According to PET-OMat-S (machine-learned potential), Mn₄Ir₂Co (R3̄m, #166) has a formation energy from the elements of 0.1 eV atom⁻¹. At the DFT-r2SCAN level, Ge₆Se₅Te (C2/m, #12) shows a formation energy from the elements of -0.1 eV atom⁻¹. At the DFT-r2SCAN level, CuFeCl₃I (P1, #1) (remark: not the ground state; doubtful: it includes the strain energy of another functional's geometry) shows a formation energy from the elements of -0.8 eV atom⁻¹. At the r2SCAN+rVV10 level, YSc₆InN₈ (C2/m, #12) (remark: doubtful: it includes the strain energy of another functional's geometry) shows a formation energy from the elements of -1.9 eV atom⁻¹.